DFT results

| crystal | case | method | remark | result |
|---|---|---|---|---|
| indium zinc oxide (amorphous, 1 In per 1 Zn) | O atom (of a hydroxyl; neighbours Zn at 2.08 Å (which has 4 O), In at 2.25 Å (5 O), In at 2.39 Å (6 O); H at 1.002 Å; 1.0 Å from the defect) at interstitial H (charge -1; as a hydroxyl; nearest metals In at 2.6 Å, Zn at 2.6 Å, In at 2.6 Å, In at 2.9 Å and Zn at 2.9 Å) | HSE06 ΔSCF on r²SCAN geometries | a learned potential made the glass; metals trap two of the electrons, and in HSE06 such forms are almost never as stable as charge +1; includes a lasting rearrangement of the glass; without the cell's charged background, about 0.2 eV higher per unit of positive charge | O 1s binding energy relative to the average for oxygen in the defect-free film 1.12 eV |
| SiO$_{2}$ layer on the (111) surface of silicon | O atom (bonded to 2 Si at 1.62 to 1.64 Å with an angle of 154°; 1.9 Å from the defect's centre; 1.0 Å into the amorphous SiO2 from the interface) at a Si vacancy (charge 0; 0.9 Å into the Si from the interface) in a stack | HSE06 ΔSCF | atoms' shifts narrowly missed their lab check; one small model of the interface | O 1s core-level shift with respect to the mean binding energy in the interior of a-SiO$_{2}$ without the defect -0.82 eV |
| hydroxylated hexagonal La2O3(0001), with 10.0 OH per nm² | surface O atom (bonded to 2 La, and to Zr of the adsorbate; 0.2 Å below the adsorbate-free surface's top heavy atom) beside the adsorbed product of the step O-H* + Zr(NEtMe)4 → O-Zr(NEtMe)3* + HNEtMe, coverage 0.83 per nm² | PBEsol ΔSCF on r²SCAN+rVV10 geometries | its lab check passed, but had no case like this; one of several forms of this termination; the surface is metastable, as it has a lower form; the substrate's O line converged slowly; the product may have lower forms; a little less sure, as it converged slowly | ΔBE(O 1s) vs. the substrate peak 0.54 eV |
| pristine MgO(100) | O atom (bonded to C and Si, and to Mg of the surface; one of 4 alike) of intact adsorbed Si(OEt)4, adsorption density 0.71 nm⁻² | PBEsol ΔSCF on r²SCAN+rVV10 geometries | not checked against measurements | O 1s core-level shift relative to O bonded to C and Si in gas-phase TEOS -1.13 eV |
| indium gallium oxide (amorphous, 1 In per 5 Ga) | O atom (neighbours Ga at 1.87 Å (which has 5 O), Ga at 1.97 Å (4 O), In at 2.03 Å (6 O); 3.56 Å from the defect) at an O vacancy (charge 0; the missing O was bonded to 4 Ga; nearest metals Ga at 1.9 Å, Ga at 1.9 Å, Ga at 2.4 Å, Ga at 2.8 Å and Ga at 3.1 Å) | r²SCAN ΔSCF | not checked against measurements; a learned potential made the glass; includes a lasting rearrangement of the glass | O 1s binding energy relative to the average for oxygen in the defect-free film -0.78 eV |
| all-amorphous Al$_{2}$O$_{3}$-on-InGaZn$_{4}$O$_{7}$ stack | O atom (bonded to 2 Zn at 1.97 to 2.09 Å and 1 In at 2.18 Å; 3.8 Å from the defect's centre; 6.9 Å into the amorphous InGaZn4O7 from the interface) at N on O's site with added H (charge 0; 6.8 Å into the amorphous InGaZn4O7 from the interface) in a stack | HSE06 ΔSCF | atoms' shifts narrowly missed their lab check; one small model of the interface; includes a wider rearrangement of the stack | O 1s core-level shift with respect to the mean binding energy in the interior of a-InGaZn$_{4}$O$_{7}$ without the defect -0.70 eV |
| amorphous InGaZnO4 | O atom (neighbours Ga at 1.83 Å (which has 4 O), Zn at 1.93 Å (4 O), Zn at 1.98 Å (5 O); 3.64 Å from the defect) at an O vacancy with one H 4.0 Å away (charge -1; as H on metal; the missing O was bonded to 1 In, 1 Ga and 1 Zn; the metals nearest to the vacant site are Ga at 1.4 Å, In at 1.7 Å, Zn at 2.2 Å, Zn at 3.3 Å and In at 3.5 Å) | LAK ΔSCF on r²SCAN geometries | not checked against measurements; a learned potential made the glass; metals trap two of the electrons, and in HSE06 such forms are almost never as stable as charge +1; without the cell's charged background, about 0.2 eV higher per unit of positive charge | O 1s binding energy relative to the average for oxygen in the defect-free film -0.23 eV |
| adsorbate-free Pt(111) | O atom (in CO; bonded to C) of the adsorbed product of the step Ni(CO)4 → Ni(CO)3* + CO*, adsorption density 0.94 nm⁻² | PBEsol ΔSCF on r²SCAN+rVV10 geometries | not checked against measurements; the program warned about the relaxation's electronic state; the product may have lower forms | ΔBE(O 1s) vs. O bonded to C in Ni(CO)$_{4}$(g) (adsorbate-free surface work function Φ added) -4.00 eV |
| amorphous HfO2 on monolayer MoS2 | O atom (bonded to 3 Hf at 2.02 to 2.13 Å; 1.8 Å from the defect's centre; 3.3 Å into the amorphous HfO2 from the interface) at an O vacancy (charge +2; 4.2 Å into the amorphous HfO2 from the interface) in a stack | HSE06 ΔSCF on HSE06+D3(BJ) geometries | atoms' shifts narrowly missed their lab check; one small model of the interface | O 1s core-level shift with respect to the mean binding energy in the interior of a-HfO$_{2}$ without the defect 0.93 eV |
| indium gallium oxide (amorphous, 1 In per 2 Ga) | O atom (neighbours Ga at 1.85 Å (which has 4 O), Ga at 1.86 Å (4 O), In at 2.11 Å (5 O)), pristine structure from quench run 8 | LAK ΔSCF on r²SCAN geometries | not checked against measurements; a learned potential made the glass | O 1s binding energy relative to the average for oxygen in the defect-free film 0.39 eV |
| all-amorphous Al$_{2}$O$_{3}$-on-In$_{3}$GaZn$_{2}$O$_{8}$ stack | O atom (bonded to 1 C at 1.30 Å and 1 In at 2.22 Å with an angle of 110°; bonded to the added C; 1.4 Å into the amorphous In3GaZn2O8 from the interface) at C on O's site with added H (charge +7; 0.6 Å into the amorphous In3GaZn2O8 from the interface) in a stack | HSE06 ΔSCF | atoms' shifts narrowly missed their lab check; one small model of the interface; includes a wider rearrangement of the stack; an unsure alignment; atoms move off their sites | O 1s core-level shift with respect to the mean binding energy in the interior of a-In$_{3}$GaZn$_{2}$O$_{8}$ without the defect 2.62 eV |
| all-amorphous ZrO$_{2}$-on-Al$_{2}$O$_{3}$ stack | O atom (bonded to 1 Al at 1.82 Å and 2 Zr at 2.08 to 2.13 Å; 2.5 Å from the defect's centre; at the interface) at an O vacancy (charge 0; 1.8 Å into the amorphous ZrO2 from the interface) in a stack | PBEsol ΔSCF on HSE06 geometries | atoms' shifts narrowly missed their lab check; one small model of the interface | E$_{B}$(O 1s, with defect) − E$_{B}$(O 1s, same atom without defect) 0.14 eV; contribution of initial-state effects to the oxygen 1s XPS shift compared with the same atom without the defect 0.35 eV; contribution of final-state screening to the oxygen 1s XPS shift compared with the same atom without the defect -0.21 eV |
| gallium zinc oxide (amorphous, 2 Ga per 1 Zn) | O atom (of those within 4 Å) whose 1s level changes most at an O vacancy (charge +2) | LAK ΔSCF on r²SCAN geometries | not checked against measurements; a learned potential made the glass; without the cell's charged background, about 0.2 eV higher per unit of positive charge; some sites include a lasting rearrangement of the glass | mean O 1s core-level binding-energy shift over 34 sites (relative to the O mean in the defect-free film) 0.42 eV; ΔBE(O 1s) relative to the O mean in the defect-free film (min of 34 sites) -0.62 eV; O 1s core-level binding energy shift relative to the O average in the defect-free film (maximum over 34 sites) 1.30 eV; ΔBE(O 1s) vs. the defect-free film's O mean, avg. of the 14 sites bonded to 2 Ga + 1 Zn 0.32 eV; ΔBE(O 1s) vs. the defect-free film's O mean, avg. of the 3 sites bonded to 2 Ga + 2 Zn 0.41 eV; site-averaged O 1s CLS in 3-fold gallium coordination (9 sites, site BE minus mean O BE in the defect-free film) 0.79 eV |
| SiO$_{2}$(101) (α-cristobalite, single SiOH: 4.9 nm⁻²) | O atom (in C4H10GaO3; bonded to H and O; donating an H bond to O) of the adsorbed product of the step O-GaEt2* + O3 → O-GaEt(CH2CH2-OOOH)* (earlier: GaEt3 binds at O-H and loses Et as C2H6), adsorption density 0.61 nm⁻² | HSE06 ΔSCF on r²SCAN+rVV10 geometries | not checked against measurements; the product may have lower forms; less sure, as electrons probably drifted into a level that the hole pulls down | ΔBE(O 1s) vs. O bonded to O in O$_{3}$(g) -2.93 eV |
| amorphous In-Ga-Zn oxide (In:Ga:Zn = 3:1:1) | O atom (neighbours Ga at 1.87 Å (which has 4 O), In at 2.19 Å (5 O), In at 2.26 Å (3 O), In at 2.29 Å (6 O); 2.47 Å from the defect) at an O vacancy with one H 2.7 Å away (charge -1; as H on metal; the missing O was bonded to 2 In and 1 Ga; the metals nearest to the vacant site are In at 1.5 Å, Ga at 1.7 Å, In at 2.9 Å, Zn at 3.2 Å and In at 3.3 Å) | r²SCAN ΔSCF | not checked against measurements; a learned potential made the glass; metals trap two of the electrons, and in HSE06 such forms are almost never as stable as charge +1; includes a lasting rearrangement of the glass; without the cell's charged background, about 0.2 eV higher per unit of positive charge | O 1s binding energy relative to the average for oxygen in the defect-free film 0.58 eV |
| Mo(110)/a-SiO$_{2}$/Mo(110) stack with 1.8 extra O atoms per nm² | O atom (bonded to 1 Si at 1.61 Å and 1 Ti at 1.89 Å with an angle of 99°; bonded to the added Ti; 3.3 Å into the amorphous SiO2 from the electrode's outer plane) at Ti on Si's site (2.5 Å into the amorphous SiO2 from the electrode's outer plane) in a stack | r²SCAN ΔSCF | atoms' shifts narrowly missed their lab check; one small model of the interface; the stack has a lower, rebuilt form; includes a wider rearrangement of the stack; a final state screened by an electron from the metal, up to 1 eV under the poorly screened one | E$_{B}$(O 1s, with defect) − E$_{B}$(O 1s, same atom without defect) -1.69 eV |